Compound & Space group & Theory & Product of resistivity and electron mean free path along the least favourable axis [×10⁻¹⁶ Ω m²] \\
\hline
Mg3Pd4Ga2 & P-3m1, trigonal & r²SCAN & 13.7 \\
CoIr5 & C2/m, monoclinic & r²SCAN & 11.7 \\
Hf2V2Ru & I4/mmm & r²SCAN & 55.5 \\
Sr2Pt5Si4 & Fmmm, orthorhombic & r²SCAN & 26.7 \\